DFT results

## zircon lutetium orthovanadate
r²SCAN results
ρ_calc: 6.29 g/cm3
decomposition energy (negative if stable): -196 meV/atom
E_coh: 6.64 eV/atom
measured: density = 6.23 g/cm³ (zircon type)

## LaYIr2 [Pmmn]
GGA-PBE results
ρ_calc: 11.00 g/cm3
E_coh: 6.46 eV/atom
total density of states (TDOS) at E_F: 0.21 per eV per atom

## Y2ThCu4 [P-1]
r²SCAN results
ρ_calc: 7.76 g/cm3
decomposition energy (negative if stable): 80 meV/atom
E_coh: 4.39 eV/atom
total density of states (TDOS) at E_F: 0.76 per eV per atom

## Li3GaO3 [C2221]
r²SCAN results
ρ_calc: 3.43 g/cm3
decomposition energy (negative if stable): 70 meV/atom
E_coh: 4.36 eV/atom